DFT results

PtAg3 (space group Pm-3m, #221), -1% axial strain in the [001] direction by EAM (force field) (remark: without LO-TO splitting) => maximum zone-center phonon frequency (no LO-TO splitting) 194 1/cm
TiAuZnAl (space group Pmmm, #47) by DFT-PBEsol (remark: without LO-TO splitting) => maximum zone-center phonon frequency (no LO-TO splitting) 335 1/cm